Computed values

Sb on Te's site in NaPrTe2 (Fd-3m) was studied in r²SCAN+rVV10 with HSE06 band edges (remark: further charges may be stable), where its number of unpaired electrons in the +2 charge state equals 1, its number of unpaired electrons in the 0 charge state equals 1 and its number of unpaired electrons in the -1 charge state equals 0.00.
Within r²SCAN with HSE06 band edges, a Si substitutional on Ga in Ga2AuCuO4 (No. 187) (at the chemical potential limit most favorable to the defect) (remark: further charges may be stable) is found to have a defect formation energy E^f for a mid-gap Fermi level of 1.86 eV.
a (110)-oriented TaInF6 surface (No. 225) (terminated by 2 F, with InTaF2 beneath, from the bulk band edges) was studied in hybrid DFT (HSE06), where its electron affinity equals 2.98 eV.
Within DFT (r2SCAN), the (111) surface of ScFe4Al (F-43m) (ending in Fe over Al) is found to have a work function of 3.72 eV.
Within DFT (r2SCAN), the neutral Cu vacancy in CuPt3Sc4 (No. 166) (Cu-rich) is found to have a defect formation energy (no ionic relaxation) of 0.39 eV and a change in total magnetic moment of 0.0 μ_B.
a (100)-oriented W2MgO6 surface (No. 31) (terminated by 2 O, with 2 W beneath, from the bulk band edges) was studied in r²SCAN+U, where its electron affinity equals 4.09 eV.
Within DFT (r2SCAN), migration of the Br interstitial in ZnS (zinc(II) sulfide) (No. 216) (zinc-blende, charge state -1) is found to have a 3D migration energy barrier Em of 0.39 eV.
A Ni antisite on the Ta site in Ni3Ta2S8 (No. 55) (at the chemical potential limit most favorable to the defect) was studied in r²SCAN with HSE06 band edges, where its defect formation energy E^f for a mid-gap Fermi level equals 1.65 eV.
The Sb vacancy in PdCuSbS3 (No. 19) (at the chemical potential limit most favorable to the defect) was studied in r²SCAN with HSE06 band edges (remark: further charges may be stable), where its formation energy at the VBM for charge state +1 equals 1.36 eV, its formation energy at the VBM for charge state 0 equals 1.86 eV, its formation energy at the VBM for charge state -1 equals 2.36 eV, its formation energy at the VBM for charge state -2 equals 2.86 eV and its formation energy at the VBM for charge state -3 equals 3.90 eV.
a (100)-oriented Ag5PtLa6 surface (No. 65) (Ag5PtLa6-terminated, with Ag5PtLa6 beneath) was studied in DFT (r2SCAN), where its scalar surface stress ½ Tr f (positive if tensile) equals 0.8 N/m.
Within hybrid DFT (HSE06), interstitial H in alpha-ZnP2O6 (C2/c) is found to have a (+1/−1) level relative to the valence band maximum of 4.84 eV and a (+1/−1) level's depth below the conduction band minimum of 2.24 eV.
Within hybrid DFT (HSE06), the complex formed by a Zr substitutional on Hf and a Ba substitutional on Hf in baddeleyite-type hafnium dioxide (remark: the host may rearrange around Ba_Hf–Zr_Hf(+1); a lower state of Ba_Hf–Zr_Hf(+1) may be missing; the host may rearrange around Ba_Hf(+1); a lower state of Ba_Hf(+1) may be missing) is found to have a binding energy (energy cost of separating the pair) for Ba_Hf (q = +1) + Zr_Hf (q = 0) -> (Ba_Hf–Zr_Hf) (q = +1) of -0.02 eV.
Within DFT (r2SCAN), the (110) surface of TaRuAs (F-43m) (ending in TaRuAs over TaRuAs) is found to have a surface energy γ of 2.17 J m⁻².
He migration by the interstitial mechanism in BAs (zinc-blende, charge 0) was studied in RPA+ on r²SCAN's orbitals (remark: this method missed its lab check), where its energy barrier for migration in three dimensions equals 1.28 eV.
a (112)-oriented BiSrS2F surface (No. 129) (terminated by S (out of SrS), with Bi, half a plane of F, S, Sr (out of SrS) and SrS beneath) was studied in r²SCAN+rVV10, where its Δz of surface S (positive away from the slab center) equals -0.17 Å.
An interstitial Fe atom in wurtzite aluminum nitride was studied in hybrid DFT (HSE06), where its ZPL energy for hole capture by the 0 charge state equals 4.08 eV, its relaxation energy for hole capture in charge state 0 equals 0.90 eV, its average phonon energy for hole capture in charge state 0 equals 73 meV, its lower bound on the Huang–Rhys factor S for hole capture in charge state 0 equals 12.4, its classical NMP hole-capture barrier (initial charge state 0) equals 2.80 eV and its luminescence peak if a centre of charge 0 captures a hole radiatively equals 3.18 eV.
Within DFT (r2SCAN), As on Si's site next to interstitial O in 4H-SiC (P63mc) is found to have a binding energy (energy cost of separating the pair) for As_Si (q = +1) + O_i (q = 0) -> (As_Si–O_i) (q = +1) of 0.07 eV and a binding energy (energy cost of separating the pair) for As_Si (q = +1) + O_i (q = -2) -> (As_Si–O_i) (q = -1) of 0.72 eV.
a (21-30)-oriented SnCuEr surface (No. 194) (terminated by half a plane of Er, with CuSn beneath) was studied in DFT (r2SCAN), where its surface energy γ equals 1.42 J m⁻².
A (110) slab of Ge3N4 (germanium(IV) nitride) (No. 220) (terminated by half a plane of Ge, with Ge and N beneath, from the bulk band edges) was studied in DFT (r2SCAN), where its ionization energy equals 6.18 eV.
Interstitial Ge in lithium niobate-type zinc metagermanate was studied in r²SCAN with HSE06 band edges, where its number of unpaired electrons in the +4 charge state equals 0.00, its number of unpaired electrons in the +3 charge state equals 1, its number of unpaired electrons in the +2 charge state equals 0.00, its number of unpaired electrons in the +1 charge state equals 1 and its number of unpaired electrons in the 0 charge state equals 0.00.
A S antisite on the Si site in CdAg4Si2S7 (No. 9) (Wyckoff position 4a (0.14, 0.19, 0.72)) was studied in r²SCAN with HSE06 band edges (remark: further charges may be stable), where its (0/−2) level relative to the valence band maximum equals 1.48 eV and its (0/−2) level's depth below the conduction band minimum equals 0.90 eV.
a (110)-oriented Ir5Sc2SiB2 surface (No. 127) (terminated by half a plane of Si, with ScIr2 beneath) was studied in DFT (r2SCAN), where its work function equals 4.51 eV.
The complex formed by the Ga vacancy and a Be substitutional on Ga in CuAu-I ordered GaInAs2 (No. 115) (compositionally ordered alloy) was studied in DFT (r2SCAN) (remark: Be_Ga–v_Ga can rearrange into a lower defect; v_Ga can rearrange into a lower defect), where its binding energy (energy cost of separating the pair) for Be_Ga (q = -1) + V_Ga (q = -1) -> (Be_Ga–V_Ga) (q = -2) equals -0.23 eV and its binding energy (energy cost of separating the pair) for Be_Ga (q = -1) + V_Ga (q = -2) -> (Be_Ga–V_Ga) (q = -3) equals -0.36 eV.
C vacancy in C4H2Cl2N4O2 (C2/c) was studied in hybrid DFT (HSE06) (remark: further charges may be stable), where its (+1/0) level relative to the valence band maximum equals 0.84 eV, its donor ionization energy (+1/0) equals 2.66 eV, its (0/−2) level relative to the valence band maximum equals 3.47 eV and its (0/−2) level's depth below the conduction band minimum equals 0.03 eV.
a (001)-oriented MoCaO3 surface (No. 14) (terminated by 2 O, with Ca beneath) was studied in r²SCAN+U, where its surface energy γ equals 1.43 J m⁻².
Within DFT (r2SCAN), the (201) surface of Ho2Cu2In (P4/mbm) (ending in Cu over Ho) is found to have a Δz of surface Cu (positive away from the slab center) of -0.22 Å.
Within hybrid DFT (HSE06), Hf migration by the vacancy mechanism in ZrO2 (P21/c) (monoclinic, on Zr's site, paired with a vacancy of Zr, charge -4) is found to have a migration barrier along [0 0 1] of 2.97 eV and a highest solute-jump saddle-point energy Esp of 2.30 eV.
a (100)-oriented Ru3Mo surface (No. 59) (Ru3Mo-terminated, with Ru3Mo beneath) was studied in DFT (r2SCAN), where its work function equals 4.61 eV.
The complex formed by a C vacancy and a substitutional Al impurity in C (carbon) (No. 227) was studied in hybrid DFT (HSE06), where its binding energy (energy cost of separating the pair) for EF at the VBM equals 6.59 eV, its binding energy (energy cost of separating the pair) for EF at midgap equals 6.38 eV and its binding energy (energy cost of separating the pair) for neutral pair from neutral constituents equals 7.21 eV.
Within DFT (r2SCAN), a (111)-oriented ZnZr surface (No. 221) (Zr-terminated, with Zn beneath and, on the other side, Zn-terminated, with Zr beneath) is found to have a surface energy averaged over both terminations of 1.98 J m⁻² and an azimuthally averaged mean surface stress (tensile > 0) of 1.1 N/m.
a (10-10)-oriented Mn2Nb surface (No. 194) (Mn-terminated, with 2 Nb beneath) was studied in DFT (r2SCAN), where its sphere-integrated magnetisation of the outermost manganese atoms equals 3.95 μ_B.
Interstitial O in Cd2B2O5 (cadmium pyroborate) (No. 2) was studied in DD-RSH-CAM, where its (+1/0) level relative to the valence band maximum equals 2.27 eV, its donor ionization energy (+1/0) equals 4.00 eV, its (0/−2) level relative to the valence band maximum equals 3.51 eV and its (0/−2) level's depth below the conduction band minimum equals 2.75 eV.